* FeY8Sb3Te4 (No. 166): SG4 density of states within about 0.4 eV of the Fermi level 0.567 states/eV per atom
* NbZr2CN2 (No. 139), neutral Nb vacancy, 30-atom cell: r2SCAN-L density of states within about 0.4 eV of the Fermi level 0.227 states/eV per atom
* In3RhMg2 (No. 51), neutral H at an interstitial site, 24-atom cell: HSE06 density of states within about 0.4 eV of the Fermi level 0.244 states/eV per atom
* Sn2IrRhBa (No. 129), Ag substituting for Rh, 10% Ag: r2SCAN+SOC density of states within about 0.4 eV of the Fermi level 0.641 states/eV per atom